DFT results

With RPBE, we obtain for Zn impurity at the Sigma 11 (332) symmetric tilt boundary about [1-10] in fcc Cu (A = 1.20 nm² per solute) (remark: the same calculation in r2SCAN missed its lab check) an E_seg at the most favorable segregation site, relative to a substitutional site in bulk Cu (negative if bound) of -0.12 eV. Calculations on In at the Cu(001)/TiN(001) coincidence interface (Cu replaced by a solute atom 1.3 Å from the interface, coverage one solute per 0.83 nm², 13 and 9 surface cells matched, relative rotation 33.7°, TiN strained 1.5% and 1.5%) with r2SCAN (remark: not checked against measurements; an idealized interface, with no sites tried inside the TiN) yield a segregation energy relative to a substitutional site in bulk Cu (negative = favorable segregation) of -0.36 eV.